Calculated properties

With DFT (r2SCAN), we obtain for zirconium hafnium titanium silicide (ZrHfTi2Si4) in Pmmm a formation energy of -0.5 eV atom⁻¹.